Formula, System, Method, Remark, Result
a-HfO2 slab with 6.7 surface OH per nm², "reaction O-H* + GaMe3 → O-GaMe2* + CH4 (GaMe3 = trimethylgallium), A = 1.19 nm², P = 10 Pa", transition-state theory on HSE06-D3(BJ)//r2SCAN+rVV10, r2SCAN+rVV10 missed its lab check on sticking probabilities; one patch of a glass that a learned potential made, Arrhenius activation energy of the reaction from the adsorbed state (250 °C) 0.54 eV; log10 of the rate constant of the reaction from the adsorbed state in s⁻¹ (250 °C) 6.9; log10 of the reverse rate constant in s⁻¹ (250 °C) -6.0; log10 of the reaction probability per collision (250 °C) -0.4
a-Si3N4 surface bearing 4.3 NH2 groups and 4.3 NH groups per nm², "reaction N-H* + MoCl5 → N-MoCl4* + HCl at a full inhibitor layer of benzoic acid (bound by PhCOOH + NH2* → C7H5O2* + NH3; 4.3 per nm²), supercell area of 1.16 nm²", HSE06-D3(BJ)//r2SCAN+rVV10, not checked against measurements; its edge-sharing tetrahedra may be unusually reactive; one patch of a glass that a learned potential made; the by-product is still bonded; the slab has a lower form, reaction energy (from the separated reactants to an intermediate that still holds the by-product) 1.36 eV
"In-Ga-Zn oxide (amorphous, 2:2:1 metal atomic ratio)", "O atom (bonded to 3 In and 1 Ga; 3.55 Å from the defect) at interstitial H (charge +1; as a hydroxyl; nearest metals Ga at 2.3 Å, Ga at 2.3 Å, Zn at 2.4 Å, Zn at 2.5 Å and In at 2.6 Å)", HSE06 on r2SCAN geometries, such values missed their lab check; a learned potential made the glass; includes a lasting rearrangement of the glass, quadrupole coupling C_Q of ¹⁷O 2.80 MHz
tetragonal germanium oxide, "Al substitutional on Ge (Al(Ge)), charge 0, spin 1/2, about Cs symmetry, nucleus: O with 2 Ge at 1.85 to 1.87 Å and 1 Al at 1.91 Å, 2.66 Å from the atom with the most spin, mean of 2 alike", hybrid DFT (HSE06), -, principal ¹⁷O hyperfine value (smallest in size) 0.61 MHz; principal ¹⁷O hyperfine value (middle in size) 0.73 MHz; principal ¹⁷O hyperfine value (largest in size) -19.2 MHz; core-polarization part of the isotropic ¹⁷O hyperfine coupling 5.35 MHz
bare Mo(110) slab, "inhibitor layer of pyridine (bound by pyridine → C5H4N* + ½ H2), lateral cell area 1.54 nm², 0.7 molecules per square nanometre", r2SCAN+rVV10, -, fraction of the surface covered by the molecules' van der Waals spheres 0.21; diameter of the widest opening 8.8 Å; mean height of the molecules' top atoms above the surface 2.9 Å
amorphous In-Zn oxide (In:Zn = 1:5), "O atom (bonded to 4 Zn; 3.73 Å from the defect) at an O vacancy (charge +2; the missing O was bonded to 4 Zn; nearest metals Zn at 1.7 Å, Zn at 2.1 Å, Zn at 2.9 Å, Zn at 2.9 Å and Zn at 3.0 Å)", DFT (r2SCAN), such values missed their lab check; a learned potential made the glass, quadrupole coupling C_Q of ¹⁷O -1.73 MHz; field-gradient asymmetry η 0.61
"a free-standing (11-20) film of 6 cation layers cut from α (corundum, R-3c) Al2O3", "indexed on a 4.8 × 4.8 × 13.0 Å cell, with 5 H2O taken up on each face per 36 Å² cell", r2SCAN+rVV10, not checked against measurements; some molecules are loosely bound and turn easily; sensitive to the arrangement of H; the k-mesh can miss a band edge, "electron affinity (from the bulk band edge, mean of both faces) 0.13 eV"
dissociation of adsorbed COOH into adsorbed CO2 and H on Cu(111), -, optB88-vdW//rev-vdW-DF2, the same calculation in rev-vdW-DF2 missed its lab check, activation barrier from the adsorbed reactant 1.28 eV